Compound  Symmetry  Method  Isotropic aggregate V<sub>S</sub> [km s⁻¹]  Debye temperature Θ<sub>D</sub> from the average sound velocity [K]
Yb<sub>4</sub>H<sub>4</sub>Br<sub>3</sub>Cl  I4mm, No. 107  PBEsol  1.536  192.2